Calculated properties

Crystal; Symmetry; Case; Theory; Result
zinc-blende gallium(III) antimonide; -; (110) surface; r²SCAN+rVV10; surface energy 0.69 J/m²
Sr2Ni2Cu; P-3m1; spin-orbit: if heavy; anisotropic Eliashberg theory in r²SCAN; superconducting temperature by anisotropic Eliashberg theory in r2SCAN, with any correction for spin-orbit coupling 0.0 K
HgCdI4 (cadmium tetraiodomercurate(II)); I-4, No. 82; start: r²SCAN; G₀W₀@r²SCAN; "least direct gap by G0W0 from r2SCAN 3.45 eV; excess of the least direct gap over the band gap by G0W0 from r2SCAN 0.00 eV"
ZnSi2Te; R3m, No. 160; -; r²SCAN+rVV10; formation energy -0.07 eV per atom